First-principles data

formula	symmetry	system	method	theoretical band gap [eV]
Sr3ZnNb2O9	P-3m1	-	PBE	2.88
ordered CsAl₀.₅Ga₀.₅S₂	#5	-2.4% equibiaxial strain in (001)	GW (G₀W₀@PBEsol)	5.02